DFT results

| Crystal | Space group | System | Functional | Remark | Result |
|---|---|---|---|---|---|
| clean C54 TiSi$_{2}$(001) surface | - | O atom (bonded to H and C, and to Ti of the surface) of intact adsorbed iPrOH, adsorbed at a surface density of 0.64 × 10¹⁴ per cm² | r2SCAN ΔSCF on r2SCAN+rVV10 geometries | its lab check passed, but had no case like this; the thin slab distorts; the surface is metastable, as it has a lower form | core-level O 1s binding energy (from the Fermi level, calibrated to one measured line) 534.11 eV |
| zinc blende AlAs | - | Bi replacing As (Bi$_\text{As}$) | DD-RSH-CAM | not converged with the cell's size | zero phonon line (electron capture at charge +1) 2.04 eV; relaxation energy (electron capture at charge +1) 0.22 eV; mean phonon energy (electron capture at charge +1) 40 meV; lower bound on the Huang Rhys factor (electron capture at charge +1) 5.5; classical barrier to nonradiative capture (electron capture at charge +1) 3.83 eV; emission peak if radiative (electron capture at charge +1) 1.82 eV |
| gas-phase reaction InBr3 + H2S → InBr2(SH) + HBr | - | - | ωB97M-V//PBE0-D3(BJ) | not checked against measurements; the saddle lies below the separated products; the barrier from the reactants' complex may be much higher | activation enthalpy at 298 K (one step, from separated reactants) 18.4 kJ/mol; Gibbs energy of activation at 298 K and 1 bar (one step, from separated reactants) 61 kJ/mol; Gibbs energy of activation at 500 K and 1 bar (one step, from separated reactants) 91 kJ/mol; Gibbs energy of activation at 700 K and 1 bar (one step, from separated reactants) 120 kJ/mol |
| isolated TiO$_{2}$(112) slab of 6 cation layers cleaved from bulk anatase (I41/amd) | - | 1 H$_{2}$O adsorbed on each surface per 29 Å² cell | r2SCAN+rVV10 | not checked against measurements; sensitive to the arrangement of H; the k-mesh can miss a band edge | electron affinity (from the bulk band edge, mean of both faces) 4.80 eV |
| wurtzite GaN | P6$_{3}$mc | Rh interstitial (Rh$_\text{i}$), net magnetization 1 μB (q = +2), 2 μB (q = +1) | DD-r2SCAN | such values missed their lab check | vertical emission energy if radiative (electron capture at charge +2) 1.26 eV; vertical photoionization energy (electron release from charge +1) 2.95 eV; vertical emission energy if radiative (hole capture at charge +1) 0.74 eV; vertical photoionization energy (hole release from charge +2) 2.43 eV |
| Li$_{2}$PdIn | F-43m | no grain boundaries, completely diffuse surface scattering, orientation average | r2SCAN with spin–orbit coupling + a Boltzmann size-effect model | not checked against measurements; its bulk resistivity comes from a calculation that missed its lab check | square-wire resistivity at 295 K (5 nm wide) 25.9 μΩ cm; square-wire resistivity at 295 K (10 nm wide) 17.1 μΩ cm; square-wire resistivity at 295 K (20 nm wide) 12.6 μΩ cm; square-wire resistivity at 295 K (50 nm wide) 9.96 μΩ cm |
| decomposition of surface-bound Mo(cyclo-CCHCHCHCH)(CH$_{2}$CHCH$_{2}$)(CO)$_{2}$ to adsorbed Mo(CH$_{2}$CHCH$_{2}$)(CO)$_{2}$ and adsorbed cyclo-CCHCHCHCH on molybdenum (321) | - | - | rev-vdW-DF2 | this method puts whole depositions too far uphill | reaction energy (each species adsorbed separately) -0.81 eV |
| amorphous Ga-Zn oxide (Ga:Zn = 1:5) | - | Zn atom (bonded to 3 O and 1 H; to 4 O without the defect; 1.71 Å from the defect) at an O vacancy holding two H (charge 0; as two H on metals; the missing O was bonded to 2 Ga and 1 Zn; nearest metals Ga at 1.7 Å, Zn at 1.9 Å, Ga at 2.9 Å, Zn at 3.4 Å and Zn at 3.6 Å) | r²SCAN | not checked against measurements; a learned potential made the glass; includes a lasting rearrangement of the glass; with the core hole its sign may differ | initial-state Zn 1s binding-energy shift (relative to its element's mean in the defect-free film) 0.19 eV; initial-state Zn 1s binding-energy shift (relative to the same atom without the defect) -0.02 eV |
| amorphous mixed oxide of indium, gallium and zinc in the atomic proportions 10:1:1 | - | O atom (bonded to 4 In at 2.18 to 2.31 Å), quenched structure 1, no defects | LAK on r2SCAN geometries | such values missed their lab check; a learned potential made the glass | quadrupole coupling C_Q of ¹⁷O 1.10 MHz |
| a-Si$_{3}$N$_{4}$ surface bearing 4.3 NH$_{2}$ groups and 4.3 NH groups per nm² | - | reaction C2H3O2* + H* → AcOH at a full inhibitor layer of acetic acid (bound by AcOH + NH2* → C2H3O2* + NH3; 4.3 per nm²), 1.16 nm² supercell | HSE06-D3(BJ)//r2SCAN+rVV10 | r2SCAN+rVV10 missed its lab check on layers' densities and losses; its edge-sharing tetrahedra may be unusually reactive; one patch of a glass that a learned potential made; the slab has a lower form | reaction energy (to the adsorbed products) 1.97 eV; reaction energy (to the separated products) 4.16 eV; desorption energy of the gaseous product 2.19 eV |
| tetragonal (P42/nmc) ZrO2 with Ge on 6.25% of the cation sites | - | clamped to the polar phase's (111) plane at +1% biaxial strain, in its own lowest orientation, one quasi-random Zr30Ge2O64 cell | HSE06 on r2SCAN+rVV10 geometries | not checked against measurements | highest filled level relative to the polar Pca21 film's (aligned at the anions) -0.11 eV; lowest empty level relative to the polar Pca21 film's (aligned at the anions) 0.23 eV |
| bulk MgO | Fm-3m | etch reaction MgO(s) + 2 HCl(g) + 2 PMe3(g) → MgCl2(PMe3)2(g) + H2O(g) | r2SCAN+rVV10 | - | overall reaction energy per atom removed -0.66 eV |